DFT results

Q: What does r2SCAN meta-GGA give for BaSn2 (space group Fd-3m)?
A: The plasma frequency is 4.09 eV, the rms Fermi velocity is 7.69 ×10⁵ m/s and the resistivity times mean free path is 25.4 ×10⁻¹⁶ Ω m².

Task: estimate the r2SCAN meta-GGA result for NbCo2Ru (space group P4/mmm).
Answer: plasma frequency 5.33 eV, rms Fermi velocity 5.09 ×10⁵ m/s, resistivity times mean free path 9.29 ×10⁻¹⁶ Ω m², lowest plasma frequency 4.65 eV, highest plasma frequency 5.63 eV and resistivity times mean free path along best axis 8.22 ×10⁻¹⁶ Ω m²

Q: What does r²SCAN+rVV10 give for monoclinic Ba₃Au₄As₄ (space group C2/m)?
A: The plasma frequency is 1.78 eV, the rms Fermi velocity is 4.49 ×10⁵ m/s, the resistivity times mean free path is 78.0 ×10⁻¹⁶ Ω m², the lowest plasma frequency is 1.43 eV, the highest plasma frequency is 1.99 eV and the resistivity times mean free path along best axis is 61.7 ×10⁻¹⁶ Ω m².

Q: What does r2SCAN meta-GGA give for tetragonal CaPd₄Ag₂ (space group I4/mmm)?
A: The plasma frequency is 4.15 eV, the rms Fermi velocity is 6.29 ×10⁵ m/s, the resistivity times mean free path is 18.7 ×10⁻¹⁶ Ω m², the lowest plasma frequency is 3.87 eV, the highest plasma frequency is 4.67 eV and the resistivity times mean free path along best axis is 14.6 ×10⁻¹⁶ Ω m².

Task: estimate the r2SCAN meta-GGA result for La8Si5Bi (space group I-4).
Answer: plasma frequency 1.34 eV, rms Fermi velocity 1.80 ×10⁵ m/s, resistivity times mean free path 55.2 ×10⁻¹⁶ Ω m², lowest plasma frequency 0.91 eV, highest plasma frequency 1.93 eV and resistivity times mean free path along best axis 29.3 ×10⁻¹⁶ Ω m²

Task: estimate the r²SCAN+rVV10 result for tetragonal Ag₃Br₄ (space group I4₁/amd).
Answer: plasma frequency 1.92 eV, rms Fermi velocity 2.33 ×10⁵ m/s, resistivity times mean free path 32.0 ×10⁻¹⁶ Ω m², lowest plasma frequency 0.49 eV, highest plasma frequency 2.33 eV and resistivity times mean free path along best axis 21.9 ×10⁻¹⁶ Ω m²

Q: What does r2SCAN meta-GGA give for HfTiMoAu (space group P4mm)?
A: The plasma frequency is 4.54 eV, the rms Fermi velocity is 4.26 ×10⁵ m/s, the resistivity times mean free path is 10.8 ×10⁻¹⁶ Ω m², the lowest plasma frequency is 4.28 eV, the highest plasma frequency is 4.66 eV and the resistivity times mean free path along best axis is 10.4 ×10⁻¹⁶ Ω m².

Q: What does r2SCAN meta-GGA give for orthorhombic PdPtZn (space group Cmmm)?
A: The plasma frequency is 6.33 eV, the rms Fermi velocity is 7.50 ×10⁵ m/s, the resistivity times mean free path is 9.89 ×10⁻¹⁶ Ω m², the lowest plasma frequency is 6.04 eV, the highest plasma frequency is 6.51 eV and the resistivity times mean free path along best axis is 9.48 ×10⁻¹⁶ Ω m².

Task: estimate the r2SCAN meta-GGA result for orthorhombic NbMnB₄ (space group Pbam).
Answer: plasma frequency 2.61 eV, rms Fermi velocity 2.69 ×10⁵ m/s, resistivity times mean free path 20.8 ×10⁻¹⁶ Ω m², lowest plasma frequency 2.31 eV, highest plasma frequency 2.81 eV and resistivity times mean free path along best axis 18.8 ×10⁻¹⁶ Ω m²

Task: estimate the r2SCAN meta-GGA result for CaPd2Al5 (space group Immm).
Answer: plasma frequency 5.24 eV, rms Fermi velocity 8.11 ×10⁵ m/s, resistivity times mean free path 15.4 ×10⁻¹⁶ Ω m², lowest plasma frequency 4.84 eV, highest plasma frequency 5.73 eV and resistivity times mean free path along best axis 13.2 ×10⁻¹⁶ Ω m²

Q: What does r²SCAN+rVV10 give for tetragonal SrAg₂Sb₂ (space group P4/nmm)?
A: The plasma frequency is 4.37 eV, the rms Fermi velocity is 8.70 ×10⁵ m/s, the resistivity times mean free path is 23.5 ×10⁻¹⁶ Ω m², the lowest plasma frequency is 1.54 eV, the highest plasma frequency is 5.24 eV and the resistivity times mean free path along best axis is 16.6 ×10⁻¹⁶ Ω m².

Task: estimate the r2SCAN meta-GGA result for monoclinic Ca₃Ge₂N₂ (space group P2₁/m).
Answer: plasma frequency 2.60 eV, rms Fermi velocity 6.25 ×10⁵ m/s, resistivity times mean free path 45.4 ×10⁻¹⁶ Ω m², lowest plasma frequency 0.50 eV, highest plasma frequency 4.39 eV and resistivity times mean free path along best axis 16.0 ×10⁻¹⁶ Ω m²